Computed values

Task: estimate the r²SCAN+rVV10 result for the ligand transfer O* + MoF6 → O-MoF5* + F*, which hands F to a top Mg atom (originally bonded to 5 O) on bare MgO(100) (1.41 nm² cell).
Answer: F-Mg distance at the transition state (a bond that the reaction forms) 2.42 Å, Mo-O distance at the transition state (a bond that the reaction forms) 1.81 Å, Mo-F distance at the transition state (a bond that the reaction breaks) 3.14 Å and lower bound on the transition state's imaginary frequency 142 cm-1